According to r²SCAN, In1 La2 Si2 (space group Immm, No. 71) has a phonon-limited resistivity at 300 K of 47.8 μΩ cm.
At the r²SCAN level, C2 Sb1 Te1 Ti4 (space group P-6m2, No. 187) shows a phonon-limited resistivity at 300 K of 34.0 μΩ cm.
At the r²SCAN level, Ag2 Sc1 Y1 (space group P4/mmm, No. 123) shows a phonon-limited resistivity at 300 K of 22.1 μΩ cm.
At the r²SCAN level, Al3 Ni1 Ta2 (space group P63/mmc, No. 194) (P = 20 GPa) shows a phonon-limited resistivity at 300 K of 12.2 μΩ cm.
According to PBEsol, S4 Sc3 (space group I4/mmm, No. 139) has a phonon-limited resistivity at 300 K of 22.6 μΩ cm.
According to PBEsol, Ag2 Si2 Y1 (space group I4/mmm, No. 139) has a phonon-limited resistivity at 300 K of 11.0 μΩ cm.
According to r²SCAN, Mo1 Ni1 Si1 (space group Imma, No. 74) (fixed MoNiGa cell) has a phonon-limited resistivity at 300 K of 62.7 μΩ cm.
At the r²SCAN level, Ag1 Cu1 (space group Pm-3m, No. 221) (fixed PdCu cell) shows a phonon-limited resistivity at 300 K of 2.2 μΩ cm.
At the PBEsol level, C1 Nb1 Sn1 Ti1 (space group P63mc, No. 186) (fixed TiNbGaC cell) shows a phonon-limited resistivity at 300 K of 15.9 μΩ cm.
At the r²SCAN level, BaCaGa (space group P4/nmm) (remark: doubtful) shows a phonon-limited resistivity at 300 K of 43.1 μΩ cm.
According to PBEsol, Sc3NiAl5 (space group P-62m) has a phonon-limited resistivity at 300 K of 20.8 μΩ cm.
According to PBEsol, Ir1 Rh1 W2 (space group P4/mmm, No. 123) has a phonon-limited resistivity at 300 K of 7.6 μΩ cm.
According to r²SCAN, Ag1 Al3 Ge2 Mg3 (space group P-62m, No. 189) has a phonon-limited resistivity at 300 K of 23.9 μΩ cm.
At the r²SCAN level, In2NAs (space group P3m1) (+3% biaxial strain in the (10-10) plane) (remark: doubtful) shows a phonon-limited resistivity at 300 K of 57.9 μΩ cm.
According to PBEsol, Ge1 Ir1 W1 (space group F-43m, No. 216) has a phonon-limited resistivity at 300 K of 35.5 μΩ cm.
According to PBEsol, Ca1 Ga4 Pt3 (space group P4/mmm, No. 123) (fixed SrPt3Ga4 cell) has a phonon-limited resistivity at 300 K of 20.0 μΩ cm.